First-principles data

LiTlS (P4/nmm) / r²SCAN+SOC / hole-band spin splitting 0.00 meV / α (VB spin splitting) 0.00 eV Å / spin splitting Δ_CB 0.00 meV / CB spin-splitting coefficient α 0.00 eV Å
CaSi₆N₈ (Imm2) / r²SCAN+SOC / hole-band spin splitting 0.00 meV / spin splitting Δ_CB 0.00 meV
Na₂BaPa₂O₇ (I4/mmm) / r²SCAN+SOC / hole-band spin splitting 0.00 meV / α (VB spin splitting) 0.00 eV Å / spin splitting Δ_CB 0.00 meV / CB spin-splitting coefficient α 0.00 eV Å
K₂ScGaF₆ (Fm3̄m) / r²SCAN+SOC / hole-band spin splitting 0.00 meV / α (VB spin splitting) 0.00 eV Å / spin splitting Δ_CB 0.00 meV / CB spin-splitting coefficient α 0.00 eV Å
SrPtP2O7 (Imma) / r²SCAN+SOC / hole-band spin splitting 0.00 meV / α (VB spin splitting) 0.00 eV Å / spin splitting Δ_CB 0.00 meV / CB spin-splitting coefficient α 0.00 eV Å
LiTl₃Cl₆ (P2₁/c) / r²SCAN+SOC / hole-band spin splitting 0.00 meV / α (VB spin splitting) 0.00 eV Å / spin splitting Δ_CB 0.00 meV / CB spin-splitting coefficient α 0.00 eV Å
BaAuScS₃ (P2₁/m) / r²SCAN+SOC / hole-band spin splitting 0.00 meV / α (VB spin splitting) 0.00 eV Å / spin splitting Δ_CB 0.00 meV / CB spin-splitting coefficient α 0.00 eV Å
LiGe₃P₃ (Pmc2₁) / r²SCAN+SOC / hole-band spin splitting 0.00 meV / spin splitting Δ_CB 0.00 meV
LiP (P2₁/c) / r²SCAN+SOC / hole-band spin splitting 0.00 meV / α (VB spin splitting) 0.00 eV Å / spin splitting Δ_CB 0.00 meV / CB spin-splitting coefficient α 0.00 eV Å
LiBeH₃ (P1̄) / r²SCAN+SOC / hole-band spin splitting 0.00 meV / α (VB spin splitting) 0.00 eV Å / spin splitting Δ_CB 0.00 meV / CB spin-splitting coefficient α 0.00 eV Å
Rb2NiSb2 (Cmcm) / r²SCAN+SOC / hole-band spin splitting 0.00 meV / α (VB spin splitting) 0.00 eV Å / spin splitting Δ_CB 0.00 meV / CB spin-splitting coefficient α 0.00 eV Å
CuBeP (P4/nmm) / r²SCAN+SOC / hole-band spin splitting 0.00 meV / α (VB spin splitting) 0.00 eV Å / spin splitting Δ_CB 0.00 meV / CB spin-splitting coefficient α 0.00 eV Å
C₁₂H₈CdN₁₀S₂ (Aea2) / r²SCAN+SOC / hole-band spin splitting 2 meV / spin splitting Δ_CB 0.00 meV
ordered Hg₀.₅Zn₀.₅S (R3m) / r²SCAN+SOC / hole-band spin splitting 0.00 meV / α (VB spin splitting) 0.08 eV Å / spin splitting Δ_CB 0.00 meV / CB spin-splitting coefficient α 0.09 eV Å
RbHClF (Ima2) / r²SCAN+SOC / hole-band spin splitting 0.00 meV / spin splitting Δ_CB 0.00 meV
Sr₂OBrCl (C2/m) / r²SCAN+SOC / hole-band spin splitting 0.00 meV / α (VB spin splitting) 0.00 eV Å / spin splitting Δ_CB 0.00 meV / CB spin-splitting coefficient α 0.00 eV Å
SrCa(CO₃)₂ (C2/c) / r²SCAN+SOC / hole-band spin splitting 0.00 meV / α (VB spin splitting) 0.00 eV Å / spin splitting Δ_CB 0.00 meV / CB spin-splitting coefficient α 0.00 eV Å
C₈H₁₂Cl₂N₄Zn (P1̄) / r²SCAN+SOC / hole-band spin splitting 0.00 meV / α (VB spin splitting) 0.00 eV Å / spin splitting Δ_CB 0.00 meV / CB spin-splitting coefficient α 0.00 eV Å
LiCaNpO₅ (C2/c) / r²SCAN+SOC / hole-band spin splitting 0.00 meV / α (VB spin splitting) 0.00 eV Å / spin splitting Δ_CB 0.00 meV / CB spin-splitting coefficient α 0.00 eV Å
La₇Y₅Nb₄O₂₈ (Pm) / r²SCAN+SOC / hole-band spin splitting 0.00 meV / spin splitting Δ_CB 0.00 meV
Ca₂ZrSe₄ (Pbam) / r²SCAN+SOC / hole-band spin splitting 0.00 meV / α (VB spin splitting) 0.00 eV Å / spin splitting Δ_CB 0.00 meV / CB spin-splitting coefficient α 0.00 eV Å
C₂₀H₂₂F₄O₆S₂ (C2) / r²SCAN+SOC / hole-band spin splitting 0.00 meV / spin splitting Δ_CB 0.00 meV
AgI3O8 (Pnc2) / r²SCAN+SOC / hole-band spin splitting 85 meV / α (VB spin splitting) 0.40 eV Å / spin splitting Δ_CB 21 meV / CB spin-splitting coefficient α 0.22 eV Å
BaCaPdO₃ (C2/m) / r²SCAN+SOC / hole-band spin splitting 0.00 meV / α (VB spin splitting) 0.00 eV Å / spin splitting Δ_CB 0.00 meV / CB spin-splitting coefficient α 0.00 eV Å
RbCe2SbS8 (Cm) / r²SCAN+SOC / hole-band spin splitting 33 meV / spin splitting Δ_CB 2 meV
C₂₃H₃₂N₄ (P1) / r²SCAN+SOC / hole-band spin splitting 0.00 meV / spin splitting Δ_CB 0.00 meV
lizardite (Mg₃Si₂O₅(OH)₄) (P31m) / r²SCAN+SOC / hole-band spin splitting 0.00 meV / spin splitting Δ_CB 0.00 meV
Na₂PbV₂O₇ (R32) / r²SCAN+SOC / hole-band spin splitting 0.00 meV / spin splitting Δ_CB 80 meV / CB spin-splitting coefficient α 0.36 eV Å
Y₄C₇ (P2₁/c) / r²SCAN+SOC / hole-band spin splitting 0.00 meV / α (VB spin splitting) 0.00 eV Å / spin splitting Δ_CB 0.00 meV / CB spin-splitting coefficient α 0.00 eV Å
Cs₂CaCd₂Se₄ (C2/m) / r²SCAN+SOC / hole-band spin splitting 0.00 meV / α (VB spin splitting) 0.00 eV Å / spin splitting Δ_CB 0.00 meV / CB spin-splitting coefficient α 0.00 eV Å
C4H9FNO3P (P212121) / r²SCAN+SOC / hole-band spin splitting 0.00 meV / spin splitting Δ_CB 0.00 meV
Tl4TiSe4 (P21/c) / r²SCAN+SOC / hole-band spin splitting 0.00 meV / α (VB spin splitting) 0.00 eV Å / spin splitting Δ_CB 0.00 meV / CB spin-splitting coefficient α 0.00 eV Å